LDA gives Mg2Zn3O5 [R3m] (at 4.5 GPa) a calculated direct band gap of 1.398 eV. In experiments on Zn0.6Mg0.4O (alloy, wurtzite, P63mc), the optical gap is 4.35 eV (film, 298 K, approximate, excitonic absorption edge, barrier layers, optical transmittance).
PBEsol predicts that cubic SnZrSrBaO₆ [F4̄3m] (under biaxial strain of +0.8% in the (001) plane) has a volume of 14.1 Å³ per atom.